We ran r²SCAN+rVV10 on a loss peak (mostly the Ge-H stretch of GeH bonded to three Ge) in the infrared difference spectrum (after less before, reacting groups only, field normal to the surface, 20 cm-1 line width) of the step Ge-H* + SiMe3(NMe2) → Ge-NMe2* + SiHMe3 on Ge(100)-(2×1) with the dangling bond of each dimer atom saturated by H (cell area 1.3 nm²) (remark: not checked against measurements; this method's intensities are noisy on Si and Ge, and weak ones by twofold or more; the product may have lower forms) and found that its equivalent single-line IR intensity of the bleach (peak-height basis, per cell) is 28 km/mol.
We ran RPBE on Fe on Cu(100) in pseudomorphic registry (remark: the same calculation in r2SCAN+rVV10 missed its lab check on wetting) and found that its differential formation energy per atom of monolayer 1, unstrained bulk metal reference (wetting if negative) is 0.61 eV, its incremental formation energy per atom of layer 2 vs. unstrained bulk metal is 0.00 eV, its incremental formation energy per atom of layer 3 vs. unstrained bulk metal is 0.13 eV, its change in surface energy on adding the first monolayer, relative to the bulk metal is 1.45 J/m^2, its mean adatom binding energy in the first ML, gas-phase atom reference (positive = bound) is 3.66 eV and its energy per atom to bury the first monolayer beneath the top substrate layer is -0.30 eV.
We ran HSE on Rh on Pd's site in free-standing monolayer PdS2 (pentagonal) (remark: such sites, shapes and spins missed their lab check) and found that its net spin polarization N_↑ − N_↓ in the -1 charge state is 0.0 μB, its minimum Rh–S distance for defect charge -1 is 2.27 angstrom and its Bader charge of Rh for the defect in charge state -1 is 0.26 e.
We ran r²SCAN with semicore states on amorphous indium gallium zinc oxide with an atomic ratio of In:Ga:Zn = 1:2:1 (defect-free) (remark: such values missed their lab check; a learned potential made the glass) and found that its mean size of the quadrupole coupling C_Q of ⁶⁷Zn (highest of 4 quenched samples) is 25.8 MHz, its scatter (1σ) of the mean size of the quadrupole coupling C_Q of ⁶⁷Zn (over 4 quenched samples) is 1.6 MHz, its mean size of the quadrupole coupling C_Q of ⁷¹Ga (mean over 4 quenched samples) is 17.9 MHz, its mean size of the quadrupole coupling C_Q of ⁷¹Ga (lowest of 4 quenched samples) is 16.8 MHz, its mean size of the quadrupole coupling C_Q of ⁷¹Ga (highest of 4 quenched samples) is 18.8 MHz and its scatter (1σ) of the mean size of the quadrupole coupling C_Q of ⁷¹Ga (over 4 quenched samples) is 0.9 MHz.